Computed values

Task: estimate the DFT-HSE06 result for IrB2 in Pmmn, no. 59.
Answer: ΔEf -0.16 eV atom⁻¹

Q: What does DFT-HSE06 give for PbSi7 in Cm, no. 8?
A: The calculated VBM–CBM gap is 0.48 eV.

Task: estimate the DFT-r2SCAN result for Mn4CP in I422 (on the lattice of Mn4BC).
Answer: density of states N(E) averaged over approximately EF ± 0.2 eV 0.795 states/eV per atom, spin polarisation of the electronic states near the Fermi level 12.82 % and maximum site-projected spin moment 0.980 μB

Q: What does DFT-r2SCAN give for AgAu in Pmma, no. 51 (keeping the PdAu lattice)?
A: The ⟨dNN⟩ is 2.807 Å and the average nearest-neighbor distance at the 12-coordinate Ag site is 2.845 Å.